Calculated properties

## ScAl5N6 (P-4m2, tetragonal), +1.6% equibiaxial strain in (110)
evGW@r2SCAN results
computed smallest valence-to-conduction band gap at the same k-point: 4.597 eV

## PdAg5 (Cmmm), +2.4% biaxial strain in the (100) plane
HSE06 results
electronic density of states near the Fermi level (within about 0.2 eV): 0.219 states/eV per atom
E_strained − E_unstrained: 5.569 meV/atom
average in-plane stress (tensile positive): 1.805 GPa

## CaCoRuGe2 (I-4m2, tetragonal)
PBEsol results
remark: without LO-TO splitting
highest optical phonon frequency at Γ: 310 cm^-1

## GaAl2BAs4 (Pmm2)
r2SCAN results
volume: 20.4 Å^3/atom